Crystal; Case; Functional; Remark; Result
V_O at the 180° (010) domain wall in orthorhombic Pca2_1 HfO₂; Pbca-like wall, tetragonal mode reversed, polar layers in registry, charge state +2, defect at (0.25, 0.75, 0.25) in the nonpolar parent cell, 3-fold coordinated O site, one defect per 106 Å² of wall, wall motion with O passing through the cation plane; HSE06 on r2SCAN+rVV10 geometries; "not checked against measurements; uncorrected for its images' field, which can attract the wall"; "activation energy of the single wall step that crosses the defect, taken in the easier direction 1.600 eV; migration barrier for the domain-wall step through the defect, harder direction 1.678 eV; largest overall uphill energy for the domain wall to get past the defect, easier of the two directions 2.062 eV; overall energy barrier for the domain wall to pass the defect, harder direction 2.064 eV"
K dopant on the Ba sublattice at the (100)-plane 180° domain wall in tetragonal BaTiO₃; epitaxially strained to SrTiO₃ (a and b fixed), charge state q = -1, defect at fractional coordinates (0, 0, 0) of the non-polar parent cell, one defect per 65 Å² of wall, planar wall motion; r2SCAN on r2SCAN+rVV10 geometries; "not checked against measurements; uncorrected for its images' field, which can attract the wall"; "activation energy of the single wall step that crosses the defect, taken in the easier direction 0.359 eV; migration barrier for the domain-wall step through the defect, harder direction 0.361 eV; largest overall uphill energy for the domain wall to get past the defect, easier of the two directions 0.361 eV; overall energy barrier for the domain wall to pass the defect, harder direction 0.361 eV"
Sc in place of Al paired with a vacancy of N at the 180° domain wall on (10-10) in wurtzite AlN; the zigzag inversion boundary IDB*, charge +1, defect at (0.333, 0.667, 0) and (0.667, 0.333, 0) of the non-polar parent's cell, one defect per 93 Å² of wall, wall moving held flat; r2SCAN+rVV10; "not checked against measurements; uncorrected for its images' field, which can attract the wall"; "activation energy of the single wall step that crosses the defect, taken in the easier direction 2.278 eV; migration barrier for the domain-wall step through the defect, harder direction 2.377 eV; largest overall uphill energy for the domain wall to get past the defect, easier of the two directions 3.373 eV; overall energy barrier for the domain wall to pass the defect, harder direction 3.397 eV"
N-site vacancy defect within a 180° ferroelectric domain wall lying in the (213̄0) plane of wurtzite GaN; IDB* wall with one kink per 2.5 unit cells, moving by kink propagation, q = +3, wall area per defect 87 Å²; LDA on r2SCAN+rVV10 geometries; "not checked against measurements; one structure has almost no gap; uncorrected for its images' field, which can attract the wall"; "activation energy of the single wall step that crosses the defect, taken in the easier direction 0.428 eV; migration barrier for the domain-wall step through the defect, harder direction 0.440 eV; largest overall uphill energy for the domain wall to get past the defect, easier of the two directions 1.603 eV; overall energy barrier for the domain wall to pass the defect, harder direction 1.604 eV"
Hi⁺ bonded to O at the 180° domain boundary on the (010) plane in polar Pca2₁ ZrO₂; tetragonal mode preserved across the wall, polar layers in registry, charge state +1, defect at (0.25, 0.25, 0.25) in the nonpolar parent cell, 4-fold coordinated O site, one defect per 54 Å² of wall, wall motion with O remaining inside its cation tetrahedron; r2SCAN on r2SCAN+rVV10 geometries; "not checked against measurements; the proton changes its anion as the wall passes; a lower form on the path isn't counted; a well on the path isn't counted; uncorrected for its images' field, which can attract the wall; the defect changes its form as the wall passes"; "activation energy of the single wall step that crosses the defect, taken in the easier direction 0.682 eV; migration barrier for the domain-wall step through the defect, harder direction 0.683 eV"
wurtzite AlN with La replacing Al at the 180° domain wall on (112̄0); armchair domain wall, defect charge 0, wall area per defect 107 Å², moving as a flat plane; HSE06 on r2SCAN+rVV10 geometries; not checked against measurements; "activation energy of the single wall step that crosses the defect, taken in the easier direction 1.837 eV; migration barrier for the domain-wall step through the defect, harder direction 1.837 eV; largest overall uphill energy for the domain wall to get past the defect, easier of the two directions 2.216 eV; overall energy barrier for the domain wall to pass the defect, harder direction 2.217 eV; ΔE‡ for motion of the undefected domain wall, same area of wall 2.017 eV"
Li in place of Zn at the 180° domain wall on (10-10) in wurtzite ZnO; the zigzag inversion boundary IDB*, charge -1, one defect per 101 Å² of wall, wall moving held flat; r2SCAN on r2SCAN+rVV10 geometries; "not checked against measurements; uncorrected for its images' field, which can attract the wall"; "activation energy of the single wall step that crosses the defect, taken in the easier direction 1.374 eV; migration barrier for the domain-wall step through the defect, harder direction 1.496 eV; largest overall uphill energy for the domain wall to get past the defect, easier of the two directions 1.544 eV; overall energy barrier for the domain wall to pass the defect, harder direction 1.554 eV"
wurtzite GaN with Zr replacing Ga at the 180° domain wall on (213̄0); IDB* wall with one kink per 2.5 unit cells, moving by kink propagation, q = +1, wall area per defect 87 Å²; r2SCAN+rVV10; "not checked against measurements; uncorrected for its images' field, which can attract the wall"; "activation energy of the single wall step that crosses the defect, taken in the easier direction 0.759 eV; migration barrier for the domain-wall step through the defect, harder direction 0.765 eV; largest overall uphill energy for the domain wall to get past the defect, easier of the two directions 1.288 eV; overall energy barrier for the domain wall to pass the defect, harder direction 1.314 eV"